First-principles data

crystal & symmetry & case & functional & result \\
\hline
Sn$_{2}$InPt$_{9}$ & P4/mmm, #123 & neutral Sn monovacancy, relative to the pure elements, supercell of 24 atoms & r²SCAN+D3(BJ)-ATM & defect formation energy 2.98 eV \\
Al$_{2}$Ag$_{2}$Y & Cmme, #67 & substitutional Zn impurity at the Al site (5-fold site), 1/12 substitution & r2SCAN & near-Fermi-level density of states (DOS, window half-width ≈ 0.4 eV) 0.472 states/eV per atom \\
(11$\bar{2}$0)-oriented SnGeSiO$_{6}$ surface & P312, #149 & 9.6 Å slab & MACE-MPA-0 (machine-learned potential) & γ$_{surf}$ 1.22 J m-2 \\
Si$_{2}$CGe & Pmc2$_{1}$, #26 & neutral Ge antisite on the Si site (site 3 of 4), 32-atom host supercell & HSE12s & near-Fermi-level density of states (DOS, window half-width ≈ 0.4 eV) 0.044 states/eV per atom \\
Ba4Cu4TeSSe4 & P-1 & - & PET-OMat-S+D3(BJ) (machine-learned potential) & formation energy from the elements -1.09 eV per atom \\
PtPd2Ge4 & R-3m & Au substituting for Pt, 1 in 4 & PBEsol & energy of substitution 0.92 eV \\
TiCr2MnO8 & Cm & - & r2SCAN & formation energy from the elements -2.34 eV per atom \\
Ca2LaNbO6 & R3 & P substituting for O (next to 2 Ca, 1 La and 1 Nb), 1 in 18 & TASK & M$_{tot}$ per cell 1 Bohr magnetons; max. atomic spin moment m$_{s}$ 0.358 Bohr magnetons \\